Simulation summary

compound & symmetry & system & theory & remark & result \\
\hline
Sc3CoNiPt & I4/mmm & - & rev-vdW-DF2 & doubtful: it includes the strain energy of another functional's geometry & formation energy -0.74 eV per atom \\
Mg2HgZn2Te5 & R3m & - & PBEsol & - & electron effective mass 0.07 electron masses \\
barium vanadium oxide Ba$_{2}$V$_{3}$O$_{9}$ & P2$_{1}$ & +0.75% uniaxial strain along [001] & HSEsol & - & largest spin moment on one atom 0.772 μB \\
SrCaHf2O6 & Imm2 & - & r2SCAN & without LO-TO splitting & highest zone-center phonon 816 cm⁻¹ \\
Br1 I1 S2 Ta1 & P-1 & - & r2SCAN+D3(BJ) & - & volume 26.5 Å³ per atom \\
V$_{2}$NiPt$_{2}$Pd intermetallic & Pmm2 & - & r2SCAN & - & mean distance from Ni to its 12 nearest neighbours 2.629 Å \\
niobium tungsten boride NbW$_{2}$B$_{6}$ & R-3m & - & PET-MAD-S 1.6 (machine-learned potential) & - & formation energy -0.32 eV per atom \\
VAg$_{3}$ intermetallic & Pm-3m & - & HSE06 & - & lowest optical phonon at the zone centre (negative if imaginary) 104.9 cm⁻¹ \\
Ag2 Mg1 Se4 Si1 & I-4 & - & PBEsol & - & shear modulus (Hill average) 14.93 GPa; Young's modulus (Hill average) 41.14 GPa; elastic constant C11 69.95 GPa; elastic constant C12 49.82 GPa; elastic constant C13 49.70 GPa \\
indium gallium aluminum arsenide InGaAlAs$_{3}$ & P3m1 & -3% uniaxial strain along [0001] & PET-MAD-S 1.6+D3(BJ) (machine-learned potential) & - & energy relative to the unstrained cell 8.367 meV/atom; uniaxial stress, positive in tension -3.620 GPa \\
Cu1 Ge1 P2 & I-42d & +1% biaxial strain in the (001) plane & LDA & - & volume 18.1 Å³ per atom \\
ordered Mg$_{0.75}$Cd$_{0.25}$Ge$_{2}$ & R-3m & - & HSE06 & - & density of states within about 0.4 eV of the Fermi level 0.199 states/eV per atom \\